Calculated properties

ScFe2Ga (Fm-3m), no spin by r²SCAN => formation energy from the elements 0.2 eV atom⁻¹
rubidium tin trichloride (RbSnCl$_3$) (R3m) by HSE06 => computed energy band gap 5.1 eV
CuBe2AlSe4 (I-42m) by r²SCAN => V/N 19 A^3/atom
potassium metaphosphate (KPO$_3$) (Pbcm) by r²SCAN => net magnetic moment μ 0.0 μB per atom
Cd3Se3I4 (Pm) by HSE06 => V/N 45 A^3/atom
SrCaNb2O6 (Pmc21) by r²SCAN => net magnetic moment μ 0.0 μB per atom
gadolinium bromotungstate (GdWO$_4$Br) (P-1) by r2SCAN+rVV10 => computed direct band gap 3.01 eV
(H3O)MgAlF6 (Ima2) by G0W0@r2SCAN => computed lowest direct G₀W₀ quasiparticle gap including SOC 12.70 eV, computed difference between the direct and fundamental band gaps (G0W0+SOC) 0.24 eV
Be$_2$NiCo (Fm-3m) by PBE => V/N 9 A^3/atom
B19 RhMo by r²SCAN => density 11.40 g cm⁻³, formation energy with respect to competing phases 0 meV per atom, cohesion energy 5.73 eV atom⁻¹, DOS at the Fermi level 0.74 per eV per atom
Lu$_{17}$Sr$_6$LiO$_{32}$ (Pm) by HSE06 => net magnetic moment μ 0.0 μB per atom
sodium zinc phosphate (NaZnPO$_4$) (C2) by r²SCAN => computed direct band gap 4.33 eV